[PBE0-D3(BJ)] gaseous TaF4(OEt): shortest centre–ligand Ta–F bond length = 1.859 angstrom, maximum Ta-F distance between the central atom and its ligands = 1.881 angstrom, d_Ta-O (central atom-ligand bond) = 1.832 angstrom, intrinsic atomic orbital charge on the central Ta = 2.16 e, QTAIM atomic charge q(Ta) at the central atom = 3.19 e
[ωB97X-D3(BJ)] gaseous TaF5(py)⁺, doublet, cation of: pentafluoro(pyridine)tantalum: minimum Ta–F distance between central atom and ligand = 1.833 angstrom, longest centre–ligand distance r_max(Ta–F) = 1.885 angstrom, distance between Ta and N = 2.422 angstrom, smallest F–Ta–F valence angle = 86 °, largest F–Ta–F bond angle = 154 °, minimum F-Ta-N angle = 77 °
[ωB97X-D3(BJ)] gaseous TaF4Cl, name: chlorotetrafluorotantalum: minimum Ta–F distance between central atom and ligand = 1.850 angstrom, longest centre–ligand distance r_max(Ta–F) = 1.878 angstrom, distance between Ta and Cl = 2.268 angstrom, minimum Cl-Ta-F angle = 93 °, maximum Cl-Ta-F angle = 118 °, smallest F–Ta–F valence angle = 88 °
[ωB97X-D3(BJ)] gaseous TaF5(NH3)⁻, doublet, anion of: amminepentafluorotantalum: minimum Ta–F distance between central atom and ligand = 1.940 angstrom, longest centre–ligand distance r_max(Ta–F) = 2.023 angstrom, distance between Ta and N = 2.327 angstrom, smallest F–Ta–F valence angle = 88 °, largest F–Ta–F bond angle = 176 °, minimum F-Ta-N angle = 79 °
[ωB97X-D3(BJ)] gaseous TaF5(PMe3), name: pentafluoro(trimethylphosphine)tantalum: minimum Ta–F distance between central atom and ligand = 1.876 angstrom, longest centre–ligand distance r_max(Ta–F) = 1.892 angstrom, distance between Ta and P = 2.663 angstrom, smallest F–Ta–F valence angle = 89 °, largest F–Ta–F bond angle = 164 °, minimum F-Ta-P angle = 81 °
[ωB97X-D3(BJ)] gaseous TaF4(NHtBu)⁺, doublet, cation of: (tert-butylamido)tetrafluorotantalum (remark: the ion is at best metastable): minimum Ta–F distance between central atom and ligand = 1.815 angstrom, longest centre–ligand distance r_max(Ta–F) = 1.862 angstrom, distance between Ta and N = 2.171 angstrom, smallest F–Ta–F valence angle = 95 °, largest F–Ta–F bond angle = 156 °, minimum F-Ta-N angle = 79 °
[ωB97X-D3(BJ)] gaseous TaF4(OH)⁺, doublet, cation of: tetrafluoro(hydroxo)tantalum: minimum Ta–F distance between central atom and ligand = 1.810 angstrom, longest centre–ligand distance r_max(Ta–F) = 1.821 angstrom, distance between Ta and O = 2.319 angstrom, smallest F–Ta–F valence angle = 101 °, largest F–Ta–F bond angle = 118 °, minimum F-Ta-O angle = 76 °
[ωB97X-D3(BJ)] gaseous TaF5(C2H4), name: (ethylene)pentafluorotantalum: minimum Ta–F distance between central atom and ligand = 1.844 angstrom, longest centre–ligand distance r_max(Ta–F) = 1.886 angstrom, distance from central Ta to ligand C = 2.831 angstrom, smallest C2H4-Ta-F angle = 77 degrees, largest C2H4-Ta-F angle = 180 degrees, smallest F–Ta–F valence angle = 89 °
[ωB97X-D3(BJ)] gaseous TaF4(OH), name: tetrafluoro(hydroxo)tantalum: minimum Ta–F distance between central atom and ligand = 1.862 angstrom, longest centre–ligand distance r_max(Ta–F) = 1.893 angstrom, distance between Ta and O = 1.874 angstrom, smallest F–Ta–F valence angle = 89 °, largest F–Ta–F bond angle = 178 °, minimum F-Ta-O angle = 91 °
[ωB97X-D3(BJ)] gaseous TaF5(SMe2), name: (dimethyl sulfide)pentafluorotantalum: minimum Ta–F distance between central atom and ligand = 1.859 angstrom, longest centre–ligand distance r_max(Ta–F) = 1.898 angstrom, distance between Ta and S = 2.675 angstrom, smallest F–Ta–F valence angle = 89 °, largest F–Ta–F bond angle = 165 °, minimum F-Ta-S angle = 81 °
[ωB97X-D3(BJ)] gaseous TaF5(OH2), name: aquapentafluorotantalum: minimum Ta–F distance between central atom and ligand = 1.849 angstrom, longest centre–ligand distance r_max(Ta–F) = 1.886 angstrom, distance between Ta and O = 2.270 angstrom, smallest F–Ta–F valence angle = 88 °, largest F–Ta–F bond angle = 169 °, minimum F-Ta-O angle = 77 °